With HSE06, we obtain for NaLiNb2Se4 (10-10) (P-3m1) (6.1 Å film) a calculated E_g^dir of 0.527 eV. Calculations on In substituting for Mo (site 2 of 2) in VMo2TaS8 (Pmm2) (1 in 4) with LDA yield a N(E) within ~0.4 eV of E_F of 0.546 states/eV per atom. Calculations on P substituting for O in MoO2 (Fm-3m) (1 in 32) with r2SCAN (remark: doubtful: the result may have an error that comes from the set-up or the analysis) yield a highest spin moment of any atom of 1.381 μ_B. With PBEsol, we obtain for YMnC2 (11-20) (P63/mmc) (5.0 Å film) (remark: doubtful: the cells may differ in a second way, such as a distortion that only some of them made, so their differences needn't come from the stated change) a N(E) within ~0.2 eV of E_F of 0.460 states/eV per atom and a spin polarisation near the Fermi level of -32.12 %. Calculations on the (110) surface of RbAgC2 (P4/mmm) (12.6 Å film) with HSE06 yield an average nearest-neighbor distance ⟨d_NN⟩ of 1.936 Å, a slab thickness d between the centres of the outermost atoms of 9.662 Å and a minimum distance between any two atoms of 1.237 Å. With PBEsol, we obtain for a (100) thin film of AgZnVO4 (about 8 Å thick, with Se for the outermost O) an ionisation energy of 5.64 eV. Calculations on Ir substituting for Hf in cubic Hf3N4 (I-43d) (1 in 12) with PBEsol (remark: doubtful: the moment doesn't fit the electron count, so bands are partly filled on this k-mesh) yield a net spin magnetic moment per cell of 0.791 μ_B and a highest spin moment of any atom of 0.278 μ_B. With r2SCAN, we obtain for Ru substituting for Pd (site 2 of 2) in alpha-NbPd3 (1 in 27) a substitution energy E_sub of 0.68 eV.